Simulation summary

| Compound | Case | Theory | Remark | net spin magnetization summed over all Si sites [electrons] | net spin magnetization summed over all Ta sites [electrons] |
|---|---|---|---|---|---|
| c-elemental silicon | Ta$_\text{i}$ defect, defect charge +2, electron spin 3/2, local symmetry close to T$_d$ | r2SCAN on HSE06 geometries | sensitive to the k-mesh | 2.05 | 0.95 |